Calculated properties

r2SCAN with half a core hole predicts that an O atom (neighbours Ga at 1.86 Å (which has 4 O), Ga at 1.95 Å (5 O), In at 2.13 Å (6 O)) in amorphous oxide of In and Ga in the atomic ratio 1:2 (defect-free quenched configuration #3, spectral broadening 1 eV, measured ZnO peak used as the energy calibration standard) (remark: not checked against measurements; a learned potential made the glass) has a peak cross-section of the O K-edge absorption (1st of 4 peaks) of 1.02 Mb, a peak cross-section of the O K-edge absorption (2nd of 4 peaks) of 0.74 Mb, a peak cross-section of the O K-edge absorption (3rd of 4 peaks) of 0.95 Mb and a peak cross-section of the O K-edge absorption (4th of 4 peaks) of 0.55 Mb.
r2SCAN with a full core hole gives an O atom (neighbours Ga at 1.93 Å (which has 3 O), Zn at 1.96 Å (4 O), In at 2.13 Å (5 O), Zn at 2.25 Å (5 O); 3.06 Å from the defect) at an O vacancy (charge 0; the missing O was bonded to 2 Ga and 1 Zn; nearest metals Ga at 1.5 Å, Ga at 1.7 Å, Zn at 2.0 Å, Zn at 3.5 Å and Ga at 3.6 Å) in amorphous In-Ga-Zn oxide (In:Ga:Zn = 1:1:2) (1 eV broadening, energy scale calibrated to ZnO's measured peak) (remark: not checked against measurements; a learned potential made the glass) a peak cross-section of the O K-edge absorption (1st of 3 peaks) of 0.86 Mb, a peak cross-section of the O K-edge absorption (2nd of 3 peaks) of 0.95 Mb and a peak cross-section of the O K-edge absorption (3rd of 3 peaks) of 0.44 Mb.
r2SCAN with half a core hole gives an O atom (of a hydroxyl; neighbours Zn at 1.97 Å (which has 4 O), Zn at 2.01 Å (4 O), Zn at 2.02 Å (4 O); H at 1.032 Å; 1.03 Å from the defect) at interstitial H (charge +1; as a hydroxyl; nearest metals Zn at 2.3 Å, Zn at 2.3 Å, Zn at 2.6 Å, Zn at 2.6 Å and Zn at 2.7 Å) in amorphous In-Zn oxide (In:Zn = 1:5) (1 eV broadening, energy scale calibrated to ZnO's measured peak) (remark: not checked against measurements; a learned potential made the glass) a peak cross-section of the O K-edge absorption (1st of 2 peaks) of 1.06 Mb and a peak cross-section of the O K-edge absorption (2nd of 2 peaks) of 1.67 Mb.
r2SCAN with a full core hole predicts that an O atom (neighbours Ga at 1.83 Å (which has 4 O), Zn at 2.03 Å (5 O), In at 2.14 Å (5 O)) in amorphous In-Ga-Zn-O (In:Ga:Zn = 1:3:2) (defect-free quenched configuration #6, spectral broadening 1 eV, measured ZnO peak used as the energy calibration standard) (remark: not checked against measurements; a learned potential made the glass) has a peak cross-section of the O K-edge absorption (1st of 3 peaks) of 0.94 Mb, a peak cross-section of the O K-edge absorption (2nd of 3 peaks) of 0.81 Mb and a peak cross-section of the O K-edge absorption (3rd of 3 peaks) of 0.62 Mb.
r2SCAN with a full core hole gives an O atom (neighbours Ga at 1.77 Å (which has 3 O), Zn at 1.98 Å (4 O), Zn at 2.04 Å (4 O); 3.35 Å from the defect) at an O vacancy (charge +2; the missing O was bonded to 1 Ga and 2 Zn; nearest metals Zn at 1.7 Å, Ga at 2.6 Å, Zn at 3.1 Å, Zn at 3.2 Å and Ga at 3.3 Å) in amorphous Ga-Zn oxide (Ga:Zn = 1:2) (1 eV broadening, energy scale calibrated to ZnO's measured peak) (remark: not checked against measurements; a learned potential made the glass) a peak cross-section of the O K-edge absorption (1st of 5 peaks) of 0.51 Mb, a peak cross-section of the O K-edge absorption (2nd of 5 peaks) of 0.85 Mb, a peak cross-section of the O K-edge absorption (3rd of 5 peaks) of 0.88 Mb, a peak cross-section of the O K-edge absorption (4th of 5 peaks) of 0.44 Mb and a peak cross-section of the O K-edge absorption (5th of 5 peaks) of 0.42 Mb.
r2SCAN with half a core hole predicts that an O atom (of a hydroxyl; neighbours Ga at 2.01 Å (which has 5 O), Ga at 2.12 Å (6 O), In at 2.26 Å (5 O); H at 0.989 Å; 0.99 Å from the defect) at interstitial H (charge +1; as a hydroxyl; nearest metals Ga at 2.4 Å, Ga at 2.5 Å, Ga at 2.6 Å, Ga at 2.6 Å and In at 2.7 Å) in amorphous In-Ga-Zn-O (In:Ga:Zn = 1:4:1) (broadened by 1 eV, energy scale aligned to the experimental peak of ZnO) (remark: not checked against measurements; a learned potential made the glass) has a peak cross-section of the O K-edge absorption (1st of 3 peaks) of 1.04 Mb, a peak cross-section of the O K-edge absorption (2nd of 3 peaks) of 1.11 Mb and a peak cross-section of the O K-edge absorption (3rd of 3 peaks) of 1.22 Mb.
LAK with a full core hole on r2SCAN geometries predicts that an O atom (neighbours Ga at 1.82 Å (which has 5 O), Ga at 1.92 Å (5 O), Ga at 1.98 Å (5 O); 2.2 Å from the defect) at an O vacancy (charge 0; the missing O was bonded to 3 Ga; nearest metals Ga at 1.4 Å, Ga at 1.5 Å, Ga at 2.8 Å, Ga at 3.2 Å and Ga at 3.3 Å) in amorphous Ga2O3 (1 eV broadening, energy scale calibrated to ZnO's measured peak) (remark: not checked against measurements; a learned potential made the glass) has a peak cross-section of the O K-edge absorption (1st of 3 peaks) of 1.41 Mb, a peak cross-section of the O K-edge absorption (2nd of 3 peaks) of 0.67 Mb and a peak cross-section of the O K-edge absorption (3rd of 3 peaks) of 0.64 Mb.
r2SCAN with a full core hole gives an O atom (neighbours Ga at 1.83 Å (which has 4 O), Zn at 2.03 Å (4 O), In at 2.10 Å (6 O)) in amorphous In-Ga-Zn oxide (In:Ga:Zn = 1:3:6) (defect-free, quenched sample 7, 1 eV broadening, energy scale calibrated to ZnO's measured peak) (remark: not checked against measurements; a learned potential made the glass) a peak cross-section of the O K-edge absorption (1st of 3 peaks) of 1.18 Mb, a peak cross-section of the O K-edge absorption (2nd of 3 peaks) of 1.02 Mb and a peak cross-section of the O K-edge absorption (3rd of 3 peaks) of 0.37 Mb.